Simulation summary

Formula  Symmetry  Case  Method  Remark  Result
H at the coincidence interface of Cu(111) with two sheets of 2H-MoS2  -  most stable interstitial site, one solute atom per 1.04 nm², matched at 19:12 surface cells, rotated by 6.6°, MoS2 strained by -0.2% and -0.2%  r2SCAN+rVV10  not checked against measurements; an idealized interface, with no sites tried inside the MoS2  solute binding energy relative to an interstitial site in bulk Cu, negative if bound -0.06 eV
monoclinic ZrO2  P21/c  Ga on Zr's site next to a vacancy of O, charge +2, spin 1/2, on the O site with 3 Zr at a mean 2.09 Å, about C1 symmetry, nucleus: O with 3 Zr at 2.02 to 2.26 Å, 2.54 Å from the atom with the most spin  DFT-HSE06  -  a_iso(¹⁷O) -18.5 MHz; ¹⁷O anisotropic HFCC A_aniso (A∥ = A_iso + 2A_aniso) -13.2 MHz; eQV_zz/h at the ¹⁷O nucleus -1.39 MHz; η_EFG 0.68; Voronoi spin population of the atom 0.075 electrons; Ns↑ − Ns↓ in the atom's PAW sphere 0.003 electrons
Si3H8 adsorbed on Si-terminated tetragonal MoSi2(112) precovered with 8.1 Cl per nm²  -  1.24 nm² cell  rev-vdW-DF2  this method missed its lab check on clean surfaces; the surface itself rearranges; the layer has a lower arrangement that the search missed; may include a further rebuilding of the surface  binding energy to the surface (negative if bound) -0.49 eV; weakening of adsorption relative to the clean surface (positive if weaker) 0.06 eV
α-Al2O3  R-3c  Bi on Al's site, charge +2, no free-carrier scattering, 1e20 defects/cm³, 300 K, relaxation-time approximation  r2SCAN + T-matrix and Boltzmann transport  this method missed its lab check on dopants that give free carriers; the defect's scattering is probably a little low; may not be converged in the phonon mesh  frequency at which the cumulative κL reaches 50% of its total 5.5 THz; phonon mean free path ℓ at which the normalised accumulated κ is 50% 26 nm